Computed values

Compound  Space group  Case  Method  Result
K2TaCl6  Fm-3m  at 1 GPa  GGA-PBE  near-Fermi-level density of states (DOS, window half-width ≈ 0.2 eV) 0.747 states/eV per atom
tetragonal ClCsI2Sn  #123  under an applied pressure of 2 GPa  GGA-PBE  unit cell dimension a 6.149 Å; cell parameter along the c axis 5.411 Å; volumetric mass density 4.390 g cm⁻³; mean NN distance 3.131 Å; d_min(I–first shell) 3.075 Å; maximum distance from I to its first-shell neighbors 3.075 Å
trigonal Nb3Se8V  #156  under +3.38% shear between [0001] and [1-100]  RPBE  near-Fermi-level density of states (DOS, window half-width ≈ 0.4 eV) 0.645 states/eV per atom; spin polarisation of the electronic states near the Fermi level -8.85 %; maximum spin magnetic moment on a single atom 0.942 Bohr magnetons
Ge3Si  P-4m2  -0.75% uniaxial strain along [100]  GGA-PBE  cell parameter along the c axis 5.697 Å; volumetric mass density 4.464 g cm⁻³; mean NN distance 2.447 Å; d_min(Ge–first shell) 2.435 Å; maximum distance from Ge to its first-shell neighbors 2.482 Å; strain averaged over the two transverse directions 0.140 %